Calculated properties

At the HISS level, a regular O atom near the interface of amorphous HfO2 on amorphous In3GaZn2O8 (2.1 Å into the amorphous HfO2 from interface 2, total charge +1, reaction: O-H → H on another O, sought towards the channel's middle) (remark: one path at one site in one model; the start is hardly a minimum; not checked against measurements) shows a forward barrier of 0.03 eV and a reaction energy (final less initial state) of -0.52 eV.
At the r2SCAN+rVV10 level, a Si dangling bond (backed by three Si) near the interface of Al2O3 on Si(001) (0.9 Å into the Si from interface 1, the upper (001) face of Si against Al2O3, total charge 0, reaction: Si• + HF → Si-F + H) (remark: one path at one site in one model; the start was held apart, and is no minimum; the released atom ends up bonded, not free; more than one step, with one saddle converged; the path dips below its start; not checked against measurements) shows a forward barrier of 0.51 eV.
According to hybrid DFT (HSE06), a Ge dangling bond (backed by two Ge and one Si) near the interface of SiO2 on relaxed Si0.25Ge0.75(001) (0.5 Å into the Si0.25Ge0.75 from interface 2, total charge +1, reaction: Ge-H + H on an anion → bare Ge + H2) (remark: one path at one site in one model; this method missed its lab check) has a forward barrier of 0.65 eV, a reverse barrier of 0.38 eV and a reaction energy (final less initial state) of 0.27 eV.
According to HISS, an N DB with three Ga back bonds near the Al$_2$O$_3$/(0001) GaN interface (1.0 Å into the GaN from interface 2, the N face, (000-1), of GaN against Al2O3, total charge 0, reaction: N• + H2 → N-H + H) (remark: one path at one site in one model; the start is hardly a minimum; not checked against measurements) has a forward barrier of 0.02 eV and a reaction energy (final less initial state) of -0.49 eV.
At the RPBE level, a threefold-coordinated Si with two C and one N neighbours and an unpaired dangling bond, near the nitrided SiO₂/4H-SiC(112̄0) interface (0.6 Å into the 4H-SiC from interface 2, total charge 0, reaction: Si-H → H in one of that atom's back bonds) (remark: one path at one site in one model; the same calculation in HSE06 missed its lab check) shows a forward barrier of 2.93 eV, a reverse barrier of 0.40 eV and a reaction energy (final less initial state) of 2.53 eV.
At the hybrid DFT (HSE06) level, a normal As-As bond close to the interface between Al$_2$O$_3$ and the As-terminated In$_{0.5}$Ga$_{0.5}$As(001) surface (1.2 Å into the In0.5Ga0.5As from interface 1, the upper As-terminated (001) face of In0.5Ga0.5As against Al2O3, total charge +1, reaction: among the atoms of As-H-As, a step that breaks As-As and As-H and forms As-As, O-H and Al-O) (remark: one path at one site in one model; a more direct path may be much lower; more than one step, with one saddle converged; not checked against measurements) shows a forward barrier of 2.38 eV.
According to r2SCAN+rVV10, oxygen vacancy near the interface of silicon (001) with Si$_4$O$_5$N$_2$ (0.3 Å into the amorphous Si4O5N2 from interface 1, total charge 0, reaction: Si-Si + HCl → Si-Cl + H-Si) (remark: one path at one site in one model; not checked against measurements) has a forward barrier of 1.60 eV, a reverse barrier of 1.52 eV and a reaction energy (final less initial state) of 0.08 eV.
At the LC-ωPBE level, near-interface trivalent silicon (two Si back bonds, one O back bond), HfO$_2$/SiO$_2$ bilayer on Si(001) (0.6 Å into the Si from interface 1, the upper (001) face of Si against SiO2, total charge 0, reaction: Si• + H2S → Si-SH + H) (remark: one path at one site in one model; the released atom ends up bonded, not free; more than one step, with one saddle converged; not checked against measurements) shows a forward barrier of 0.37 eV and a reverse barrier of 1.48 eV.
At the DFT (r2SCAN) level, host O atom near the interface of a-Al$_2$O$_3$ on a-InGa$_3$Zn$_2$O$_8$ (0.3 Å into the amorphous InGa3Zn2O8 from interface 1, total charge +1, reaction: O-H → H on another O, sought towards the channel's middle) (remark: one path at one site in one model; not checked against measurements) shows a forward barrier of 0.34 eV, a reverse barrier of 0.68 eV and a reaction energy (final less initial state) of -0.34 eV.
At the DFT (r2SCAN) level, an N dangling bond (back-bonded to two Si) near the nitrided SiO$_2$/Si(001) interface (1.9 Å into the amorphous SiO2 from interface 2, total charge +1, reaction: N-H → bare N + H in a nearby bond) (remark: one path at one site in one model; a carrier stays in the bands, so the reacting atoms have another charge; not checked against measurements) shows a forward barrier of 3.65 eV, a reverse barrier of 0.68 eV and a reaction energy (final less initial state) of 2.97 eV.
At the r2SCAN+rVV10 level, V_O defect in the interface region of a-HfO$_2$ on a-Al$_2$O$_3$ (0.9 Å into the amorphous Al2O3 from interface 1, total charge 0, reaction: the O vacancy + H2 → 2 H on its cations) (remark: one path at one site in one model; not checked against measurements) shows a forward barrier of 0.16 eV.
At the hybrid DFT (HSE06) level, a Si dangling bond (backed by two Si and one O) near the interface of SiO2 on Si0.75Ge0.25(001) strained to Si (0.7 Å into the Si0.75Ge0.25 from interface 2, total charge -1, reaction: Si-H → H in one of that atom's back bonds) (remark: one path at one site in one model; a carrier stays in the bands, so the reacting atoms have another charge; this method missed its lab check) shows a forward barrier of 1.94 eV, a reverse barrier of 0.06 eV and a reaction energy (final less initial state) of 1.88 eV.
At the RPBE level, a silicon dangling bond backed by two Si and one Ge near the interface of HfO$_2$/SiO$_2$ on Si$_{0.75}$Ge$_{0.25}$(001) biaxially strained to Si (0.4 Å into the Si0.75Ge0.25 from interface 1, the upper (001) face of Si0.75Ge0.25 against SiO2, total charge 0, reaction: among the atoms of Si• + HF, a step that breaks Ge-Si, Hf-F and O-H and forms Si-F and Si-H) (remark: one path at one site in one model; a more direct path may be much lower; not checked against measurements) shows a forward barrier of 2.54 eV and a reverse barrier of 1.80 eV.
At the hybrid DFT (HSE06) level, V_O defect in the interface region of a-HfO$_2$ on a-In$_2$O$_3$ (0.6 Å into the amorphous In2O3 from interface 1, total charge 0, reaction: the O vacancy + H2 → 2 H on its cations) (remark: one path at one site in one model; not checked against measurements) shows a forward barrier of 1.18 eV, a reverse barrier of 1.11 eV and a reaction energy (final less initial state) of 0.08 eV.
At the HISS level, V_O defect in the interface region of a-HfO$_2$ on a-InGaZn$_4$O$_7$ (2.7 Å into the amorphous InGaZn4O7 from interface 1, total charge +1, reaction: H in the O vacancy → the vacancy + H on a nearby anion) (remark: one path at one site in one model; the reactants have a lower arrangement; not checked against measurements) shows a forward barrier of 1.46 eV and a reaction energy (final less initial state) of 0.32 eV.
At the hybrid DFT (HSE06) level, a Si dangling bond back-bonded to three N atoms near the interface of Si$_3$N$_4$ on the polar faces of Al$_{0.25}$Ga$_{0.75}$N (1.0 Å into the amorphous Si3N4 from interface 2, the N face, (000-1), of Al0.25Ga0.75N against Si3N4, total charge 0, reaction: Si• + HF → Si-F + H) (remark: one path at one site in one model; the released atom ends up bonded, not free; the start is hardly a minimum; not checked against measurements) shows a forward barrier of 0.01 eV.
According to hybrid DFT (HSE06), three-coordinated Si defect (2 × Si, 1 × O neighbors) near the interface of Si(001) with HfO$_2$ (0.4 Å into the Si from interface 1, the upper (001) face of Si against HfO2, total charge 0, reaction: Si• + HF → Si-F + H) (remark: one path at one site in one model; the released atom ends up bonded, not free; an end point may not be fully relaxed; more than one step, with one saddle converged; the path dips below its start; the reactants have a lower arrangement; not checked against measurements) has a forward barrier of 0.24 eV.
According to DFT (r2SCAN), V_O defect in the interface region of a-Al$_2$O$_3$ on a-In$_3$GaZn$_2$O$_8$ (2.1 Å into the amorphous Al2O3 from interface 2, total charge +2, reaction: H in the O vacancy + H on a nearby anion → the vacancy + H2) (remark: one path at one site in one model; the reactants have a lower arrangement; not checked against measurements) has a forward barrier of 0.70 eV and a reaction energy (final less initial state) of 0.10 eV.
At the RPBE level, a Ga dangling bond back-bonded to three N atoms near the interface of Si$_3$N$_4$ on the polar faces of GaN (0.6 Å into the GaN from interface 1, the Ga face, (0001), of GaN against Si3N4, total charge 0, reaction: Ga-H → bare Ga + H on a nearby anion) (remark: one path at one site in one model; not checked against measurements) shows a forward barrier of 1.28 eV, a reverse barrier of 0.21 eV and a reaction energy (final less initial state) of 1.08 eV.
According to RPBE, intact Ga–O bond near the amorphous Al$_2$O$_3$/amorphous InGaZnO$_4$ interface (1.1 Å into the amorphous InGaZnO4 from interface 2, total charge 0, reaction: Ga-O + H2 → Ga-H + H-O) (remark: one path at one site in one model; may include a change elsewhere in the stack; the bonds that change differ from those named; not checked against measurements) has a forward barrier of 0.68 eV, a reverse barrier of 0.01 eV and a reaction energy (final less initial state) of 0.67 eV.